Simulation summary

With r2SCAN, we obtain for MnCuAu (I4mm) a Mn local moment of 3.98 Bohr magnetons, a Cu local moment of 0.03 Bohr magnetons and an Au local moment of 0.06 Bohr magnetons. Calculations on cubic Cu<sub>6</sub>TlO<sub>8</sub>I (No. 225) with r2SCAN yield a Cu local moment of 0.44 Bohr magnetons, an I local moment of 0.07 Bohr magnetons and an O local moment of 0.15 Bohr magnetons. Calculations on CsEuBi (P4/nmm) with r2SCAN+rVV10 yield a Eu local moment of 6.94 Bohr magnetons and a Bi local moment of -0.07 Bohr magnetons. With r2SCAN, we obtain for tetragonal Ni<sub>9</sub>FeHf<sub>2</sub> (No. 123) a Fe local moment of 3.32 Bohr magnetons. With r2SCAN, we obtain for tetragonal Al<sub>4</sub>RhCo<sub>3</sub> (No. 123) a Rh local moment of -0.09 Bohr magnetons. Calculations on monoclinic Ga<sub>2</sub>Zn<sub>2</sub>Mn<sub>3</sub> (No. 12) with r2SCAN yield a Zn local moment of -0.07 Bohr magnetons and a Ga local moment of -0.12 Bohr magnetons. With r2SCAN+U+rVV10, we obtain for Rb2CdCrCl6 (I4/mmm) a Cr local moment of 3.44 Bohr magnetons. Calculations on tetragonal SnPt<sub>4</sub>Ni<sub>3</sub> (No. 139) with r2SCAN yield a Pt local moment of 0.23 Bohr magnetons. With r2SCAN, we obtain for monoclinic AgCu<sub>2</sub>O<sub>10</sub>S<sub>2</sub> (No. 12) a Cu local moment of 0.06 Bohr magnetons. With r2SCAN+U, we obtain for perovskite europium manganite a Eu local moment of 6.23 Bohr magnetons and a Mn local moment of 3.27 Bohr magnetons. Calculations on tetragonal MnRh<sub>2</sub>Si (No. 123) with r2SCAN yield a Rh local moment of 0.51 Bohr magnetons and a Mn local moment of 3.89 Bohr magnetons. Calculations on CeZnSiH (P3m1) with r2SCAN yield a Ce local moment of 0.92 Bohr magnetons. Calculations on EuCrAmZrO6 (F-43m) with r2SCAN+U yield a Eu local moment of 6.61 Bohr magnetons, a Cr local moment of 2.32 Bohr magnetons and an Am local moment of 6.14 Bohr magnetons. Calculations on tetragonal Ni<sub>9</sub>VHf<sub>2</sub> (No. 123) with r2SCAN yield a V local moment of 1.12 Bohr magnetons. Calculations on Fe6CoSi (P4/mmm) with r2SCAN yield a Co local moment of 2.02 Bohr magnetons and a Si local moment of -0.11 Bohr magnetons. With r2SCAN, we obtain for monoclinic PuRb<sub>2</sub>As<sub>2</sub>O<sub>6</sub> (No. 12) a Pu local moment of 3.57 Bohr magnetons.